First-principles data

Sc- and Nb-codoped o-ZrO2 (Pca2₁), Sc at 6.25% and Nb at 6.25% of the cation sublattice, zero pressure, single Zr28Sc2Nb2O64 SQS realization, lowest switching path found with all atoms free to move independently, 32 f.u.; r²SCAN+rVV10; volume per cation site (at the transition state) 33.77 Å³; theoretical band gap (at the transition state) 3.74 eV
polar orthorhombic (Pca21) ZrO2 with Sr on 6.25% of the cation sites and compensating vacancies on 3.12% of the O sites, (001) film, equibiaxial strain -2%, one SQS realization, cell contents Zr30Sr2O62; r²SCAN+rVV10; volume per cation site 33.51 Å³; mean polar displacement of the anions from their fluorite sites 0.296 Å; mean in-plane stress (positive if tensile) -8.5 GPa
polar orthorhombic (Pca21) Hf0.5Zr0.5O2 with Sb on 6.25% of the cation sites and compensating vacancies on 1.56% of the O sites, stress-free, one quasi-random Hf15Zr15Sb2O63 cell, uniform polarization reversal through the tetragonal structure; r²SCAN+rVV10 (remark: the tetragonal structure is distorted); volume per cation site (at the transition state) 33.88 Å³; theoretical band gap (at the transition state) 2.87 eV
polar orthorhombic (Pca21) ZrO2 with Y on 6.25% of the cation sites and compensating vacancies on 1.56% of the O sites, epitaxial constraint: polar phase (001), biaxial strain +3%, orientation of lowest energy for this phase, 1 SQS, Zr30Y2O63; r²SCAN+rVV10; volume per cation site 35.45 Å³; mean in-plane stress (positive if tensile) 8.2 GPa
tetragonal (P42/nmc) Hf0.5Zr0.5O2 with Gd on 6.25% of the cation sites and compensating vacancies on 1.56% of the O sites, clamped to the polar phase's (111) plane at -2% biaxial strain, in its own lowest orientation, one quasi-random Hf15Zr15Gd2O63 cell; r²SCAN+rVV10 (remark: the tetragonal cell is distorted, and is tetragonal only on average); volume per cation site 33.81 Å³; mean in-plane stress (positive if tensile) -1.7 GPa
wurtzite Al0.67Sc0.33N doped with 16.7% La on the cation sites, (0001) epitaxial film, -3% biaxial strain, alloy modeled by one Al24Sc16La8N48 SQS, polarization reversal of 48 formula units along the lowest path found without constraints; r²SCAN+rVV10; volume per cation site (at the transition state) 25.69 Å³; c/a ratio (at the transition state) 1.630; theoretical band gap (at the transition state) 2.65 eV
layered hexagonal polymorph of AlN (kept unbuckled) containing 2.08% magnesium in its cation sublattice and 2.08% oxygen in its anion sublattice, fully relaxed, single Al47MgN47O SQS; r²SCAN+rVV10; volume per cation site 19.43 Å³; c/a ratio 1.257
wurtzite Al0.75Sc0.25N doped with 16.7% Ga on the cation sites, (0001) epitaxial film, +1% biaxial strain, alloy modeled by one Al28Sc12Ga8N48 SQS, polarization reversal of 48 formula units along the lowest path found without constraints; r²SCAN+rVV10; volume per cation site (at the transition state) 23.14 Å³; c/a ratio (at the transition state) 1.543; theoretical band gap (at the transition state) 3.28 eV
antipolar orthorhombic (Pbca) Hf0.5Zr0.5O2 with La on 6.25% of the cation sites, Si on 3.12% of the cation sites and compensating vacancies on 1.56% of the O sites, stress-free, one quasi-random Zr15Hf14La2SiO63 cell; r²SCAN+rVV10; volume per cation site 33.78 Å³
wz-GaN:Zn,Zr with 12.5% Zn and 12.5% Zr as percentages of all cation sites, fully relaxed, single Ga36Zn6Zr6N48 SQS; r²SCAN+rVV10; volume per cation site 23.75 Å³; c/a ratio 1.600; mean internal parameter u 0.3821
wurtzite ZnO doped with 33.3% Mg on the cation sites, (0001) film, equibiaxial strain -2%, one SQS realization, cell contents Zn32Mg16O48; r²SCAN+rVV10; volume per cation site 22.97 Å³; c/a ratio 1.659; mean internal parameter u 0.3727; mean in-plane stress (positive if tensile) -4.5 GPa
antipolar Pbca ZrO2 with a cation-site Ge fraction of 6.25% and an uncompensated O-site vacancy fraction of 3.12%, fully relaxed, single Zr30Ge2O62 SQS; r²SCAN+rVV10; volume per cation site 33.80 Å³
Pca2₁ HfO2 with 6.25% Ce on the cation sites, (111) epitaxial film, +1% biaxial strain, alloy modeled by one Hf30Ce2O64 SQS, polarization reversal of 32 formula units along the lowest path found without constraints; r²SCAN+rVV10; volume per cation site (at the transition state) 33.86 Å³; theoretical band gap (at the transition state) 2.10 eV
zinc blende AlN with Mg on 8.33% of the cation sites and Ta on 4.17% of the cation sites, stress-free, one quasi-random Al42Mg4Ta2N48 cell; r²SCAN+rVV10; volume per cation site 21.48 Å³
polar orthorhombic (Pca21) Hf0.5Zr0.5O2 with Y on 6.25% of the cation sites and compensating vacancies on 1.56% of the O sites, (111) film at +2% biaxial strain, one quasi-random Hf15Zr15Y2O63 cell, uniform polarization reversal through the tetragonal structure; r²SCAN+rVV10; volume per cation site (at the transition state) 34.32 Å³; theoretical band gap (at the transition state) 4.04 eV
antipolar Pbca-HfO2 with 6.25% of the host cations replaced by nickel and 3.12% of the oxygen sites left vacant to compensate, fully relaxed, single Hf30Ni2O62 SQS; r²SCAN+rVV10; volume per cation site 32.80 Å³; net spin moment of the cell (from a start with parallel spins) 4 μB